crystal, space group, case, theory, lowest optical phonon at the zone centre (negative if imaginary) [cm⁻¹]
TaWMoAs3, "P3m1, No. 156", -, PET-OMAD-S (machine-learned potential), 104.8
NaZnAs, "P4/nmm, No. 129", biaxially strained by +2.25% in the (001) plane, SevenNet-l3i5 (machine-learned potential), 79.95
CsNC, Amm2, on the lattice of CsNO, GGA-PBEsol, 127.3
wurtzite BN, -, "+2.4% equibiaxial strain in (0001), other strain components zero", PET-OMAD-S (machine-learned potential), 429.5
Ge2SSe, "R-3m, No. 166", at 6 GPa, GGA-PBE, -50.01
WN, "P6_3mc, No. 186", biaxially strained by -3.6% in the (0001) plane, GGA-PBEsol, 72.83
rutile SnO2, -, "+1.5% equibiaxial strain in (110), other strain components zero", rigid-ion Morse (force field), 167.2
ZnO, -, uniaxial strain ∥ [1-100]: +0.8%, r2SCAN+D3(BJ)-ATM, 91.29
InGaNSb, "R3m, No. 160", -, GGA-PBEsol, 57.01
SbB5N6, "Amm2, No. 38", -, GFN1-xTB (tight binding), -562.1
PaCl4, "I4_1/amd, No. 141", lattice parameters set to PaBr4 values, MACE-MPA-0 (machine-learned potential), 10.23
AsSbSe2Te, "P2/m, No. 10", -, PET-MAD-S 1.6+D3(BJ) (machine-learned potential), -78.60